According to GGA-PBE, neutral interstitial tin (Snᵢ) in ordered Ge₀.₇₅Sn₀.₂₅ (space group P3m1) (32 atoms per supercell) has a maximum change in position of a host atom of 2.813 angstrom.